Simulation summary

When orthorhombic GeSn2SiO8 in Pmmm is calculated with PW91 (remark: doubtful: it includes the strain energy of another functional's geometry), the energy of mixing from GeSi3O8 and GeSn3O8 in the Pmmm structure is 57.34 meV/atom.
When orthorhombic GeSnSi2O8 in Pmmm is calculated with PW91 (remark: doubtful: it includes the strain energy of another functional's geometry), the energy of mixing from GeSi3O8 and GeSn3O8 in the Pmmm structure is 111.5 meV/atom.